DFT results

Within r²SCAN on HSE06 geometries, the carbon–carbon complex (CO–CO) in ferroelectric orthorhombic HfO₂ (charge -1, spin 1/2, on the O site with 4 Hf at a mean 2.18 Å and the O site with 4 Hf at a mean 2.18 Å, about C1 symmetry, nucleus: Hf with 6 O at 2.05 to 2.42 Å and 1 C at 2.52 Å, 2.52 Å from the atom with the most spin) (remark: hardly checked against measurements for such a metal; the electron may be partly the host's own; the orbital term is left out, and may be large; the isotropic part lacks core polarization) is found to have an isotropic ¹⁷⁷Hf hyperfine coupling a of 47.5 MHz and an axial ¹⁷⁷Hf hyperfine coupling b (A∥ = a + 2b) of 5.95 MHz.

the gas-phase dissociative electron attachment e⁻ + Cr(C6H6)(CO)3 → Cr(C6H6)(CO)2⁻ + CO was studied in ωB97M-V//ωB97X-D3(BJ) (remark: not checked against measurements; the double hybrid and the other functionals disagree), where its thermochemical threshold energy at 0 K equals 0.99 eV.

An O atom (neighbours Zn at 1.97 Å (which has 4 O), In at 2.02 Å (5 O), Zn at 2.04 Å (5 O); 3.74 Å from the defect) at an O vacancy (charge 0; the missing O was bonded to 1 In and 3 Zn; nearest metals Zn at 1.9 Å, In at 2.2 Å, Zn at 2.3 Å, Zn at 2.3 Å and In at 3.3 Å) in non-crystalline In-Zn oxide of metal composition In:Zn = 2:1 was studied in r²SCAN ΔSCF (remark: not checked against measurements; a learned potential made the glass; includes a lasting rearrangement of the glass), where its core-level O 1s binding-energy shift (relative to its element's mean in the defect-free film) equals -0.17 eV.

the gas-phase ligand exchange MoCp(CO)2(NO) + Al(CH3)3 → Mo(CH3)(CO)2(NO) + Al(CH3)2Cp was studied in transition-state theory with Eckart tunneling on ωB97M-V//ωB97X-D3(BJ) (ωB97X-V for some structures) (remark: not checked against measurements), where its log10 of the rate constant in cm³ molecule⁻¹ s⁻¹ (100 °C, high-pressure limit) equals -42.9, its log10 of the rate constant in cm³ molecule⁻¹ s⁻¹ (200 °C, high-pressure limit) equals -37.1, its log10 of the rate constant in cm³ molecule⁻¹ s⁻¹ (300 °C, high-pressure limit) equals -33.3 and its log10 of the rate constant in cm³ molecule⁻¹ s⁻¹ (400 °C, high-pressure limit) equals -30.6.

B on Mg's site next to N on O's site in MgO in Fm-3m (charge -2, C4v symmetry, atom: the defect's B, with 1 N, 4 O and 7 Mg as neighbours) was studied in r2SCAN, where its on-site force constant (stiffest axis, with all other atoms held) equals 41.1 eV/Å², its on-site force constant (middle axis, with all other atoms held) equals 9.12 eV/Å² and its on-site force constant (softest axis, with all other atoms held) equals 9.06 eV/Å².

Within PBEsol on HSE06 geometries, S on N's site next to Zr on Al's site in wurtzite AlN in P63mc (charge -1, spin 1/2, about C1 symmetry, nucleus: Zr with 4 N at 2.13 to 2.50 Å and 1 S at 2.42 Å, part of the defect and with the most spin) (remark: the ground state is unsure) is found to have a net spin on the atom (in its Voronoi cell) of 0.431 electrons.

H₂O on Cp-precovered Ir(211) (1.6 Cp/nm²) (A = 1.82 nm²) was studied in optB88-vdW//rev-vdW-DF2 (remark: the same calculation in rev-vdW-DF2 missed its lab check on clean surfaces; the clean surface's cell may differ in width), where its change in adsorption energy from the clean surface (positive if weaker) equals 0.08 eV.

Mn_3 cluster adsorbed on Rh(111) (minimum-energy surface-parallel geometry) was studied in PBEsol, where its shortest Mn-Mn distance within the cluster equals 2.67 Å, its shortest distance to a surface Rh atom equals 2.45 Å, its net Bader charge on the cluster equals 1.45 e, its net Hirshfeld spin moment on the cluster equals 4.2 μB and its adhesion energy against the free cluster frozen in this shape (positive if bound) equals 9.85 eV.

Within RPBE on rescaled r²SCAN geometries, an additional F atom in a-Ta₄N (one simulation cell, energetically preferred site, three Ta atoms at 2.06, 2.16 and 2.19 Å, ZPE neglected) (remark: not checked against measurements; a most stable site has a host atom moved to another place, and a lower one may have been missed; a learned potential made the glass) is found to have a solution energy at the most stable site (per atom, from F2 gas) of -2.40 eV.

The reaction Bi (adatom) + As (top layer) → Bi (top layer) + As (adatom) (incorporation of an adatom) on clean Si(001)-2×1, with its top layer of As (2.36 nm² cell) was studied in r²SCAN+rVV10 (remark: not checked against measurements), where its incorporation energy (negative if favourable) equals 0.61 eV.

a single Au adatom on monolayer h-BN under 3% of biaxial tension was studied in transition-state theory on HSE06//r²SCAN+rVV10 (remark: the same calculation in r2SCAN+rVV10 missed its lab check on barriers; the prefactor is assumed, and may be tenfold off; only a scale, as the barrier is under 3 kT), where its rate per path of hopping in the easiest direction (25 °C) equals 2.9e+12 s⁻¹, its rate per path of hopping in the easiest direction (100 °C) equals 4.2e+12 s⁻¹, its rate per path of hopping in the easiest direction (250 °C) equals 7e+12 s⁻¹ and its rate per path of hopping in the easiest direction (400 °C) equals 9.9e+12 s⁻¹.

F on O's site next to Y on Zr's site in ZrSiO4 in I41/amd (charge +1, spin 1/2, about C1 symmetry, nucleus: O with 1 Si at 1.66 Å and 2 Zr at 2.23 to 2.28 Å, 2.44 Å from the atom with the most spin) was studied in PBEsol on HSE06 geometries (remark: the sign means little, as η is near 1), where its quadrupole coupling eQVzz/h of ¹⁷O equals 2.69 MHz.

a single Ni adatom at a B step (with a triangular microfacet) of Cu(111) was studied in transition-state theory on PBEsol with r²SCAN+rVV10's prefactor (remark: the same calculation in r2SCAN+rVV10 missed its lab check on barriers; the prefactor is assumed, and may be tenfold off; only a scale, as the barrier is under 3 kT), where its rate per path of descending the step by exchange (100 °C) equals 1.1e+11 s⁻¹, its rate per path of descending the step by exchange (250 °C) equals 2.6e+11 s⁻¹ and its rate per path of descending the step by exchange (400 °C) equals 4.2e+11 s⁻¹.

The etch step (*Si)SiBr3 + Br(g) → *Si• + SiBr4(g) (Br• breaking the last Si-Si back bond; once the site has reacted with 2 HBr) on Si(111), with one H on each top Si atom (1.15 nm² cell) was studied in r²SCAN+rVV10 (remark: without the halogen atom's spin-orbit coupling), where its zero-point correction to the transition-state energy (relative to the separated reactants) equals -0.01 eV, its zero-point correction to the adsorption energy before reaction equals 0.01 eV and its zero-point correction to the reaction energy (from the separated reactants to the separated products) equals 0.00 eV.

Within HSE06, a vacant C site near the interface of SiO₂ on 4H-SiC(112̄0) (in 4H-SiC, d = 5.3 Å from interface 1, site CN = 4 (Si)) (remark: one site in one model) is found to have a net spin moment (charge state -1) of 1 μB, a shortest distance across the vacancy, Si-Si (charge state -1) of 2.55 Å and a largest Hirshfeld spin of one atom, on Si (charge state -1) of 0.18 μB.

A surface Ti atom (bonded to 5 N, and to Br of the adsorbate; level with the adsorbate-free surface's top heavy atom) beside adsorbed atomic Br on bare TiN(100) (coverage 0.86 per nm²) was studied in r²SCAN ΔSCF on r²SCAN+rVV10 geometries (remark: its lab check passed, but had no case like this), where its core-level Ti 2p3/2 binding-energy shift (relative to the substrate's own line) equals 0.44 eV, its initial-state part of the Ti 2p3/2 shift (relative to the substrate's own line) equals 0.54 eV and its final-state (screening) part of the Ti 2p3/2 shift (relative to the substrate's own line) equals -0.10 eV.